Calculated properties

amorphous InGaZnO₄ with a low mass density of 5.53 g cm⁻³, O atom (bonded to 1 In and 2 Zn; to 2 In and 2 Zn without the defect; 3.35 Å from the defect) at interstitial H (charge +1; as a hydroxyl; nearest metals In at 2.6 Å, Ga at 2.6 Å, In at 3.0 Å, Ga at 3.0 Å and Zn at 3.5 Å); r2SCAN (remark: not checked against measurements; a learned potential made the glass; includes a lasting rearrangement of the glass; without the cell's charged background, about 0.2 eV higher per unit of positive charge; with the core hole its sign may differ); initial-state O 1s binding-energy shift (relative to its element's mean in the defect-free film) -0.22 eV; initial-state O 1s binding-energy shift (relative to the same atom without the defect) -0.03 eV